DFT results

1. (100) ordered GaAs0.5Sb0.5 surface in P21, 11.4 Å film: WC density of states within about 0.2 eV of the Fermi level 0.230 states/eV per atom
2. (10-10) Hf2NiAsP surface in P63/mmc, 9.8 Å film: r2SCAN+rVV10 density of states within about 0.2 eV of the Fermi level 0.413 states/eV per atom